Simulation summary

[PBE] PbSnSSe (R3m), (11-20) surface, 8.4 Å film (remark: doubtful: it includes the strain energy of another functional's geometry): surface energy γ = 0.18 J/m^2
[r2SCAN] (101)-oriented TiNiSi4 surface (No. 123), 6.3 Å film: surface energy γ = 1.44 J/m^2